Calculations on the reaction Hf(NEtMe)4 → HfC12H32N4(H)* (in which the surface's O-H bond parts, with what it took from the surface in brackets; Hf(NEtMe)4 = tetrakis(ethylmethylamido)hafnium) at a full inhibitor layer of aniline (bound by aniline + OH* → C6H6N* + H2O; 4.2 per nm²), less one molecule per cell, on amorphous HfO2 with 6.7 OH/nm² (at a gas pressure of 10 Pa, in a 1.19 nm² simulation cell) with transition-state theory on r2SCAN+rVV10 (remark: not checked against measurements; crowded by its periodic images; one patch of a glass that a learned potential made; the product can fall back, so it assumes a further step that takes 1 s; with estimated vibrations) yield a log10(net TOF / s⁻¹) at 150 °C, without competing reactions of -5.6, a log10(net TOF / s⁻¹) at 250 °C, without competing reactions of -8.4 and a log10(net TOF / s⁻¹) at 350 °C, without competing reactions of -10.3.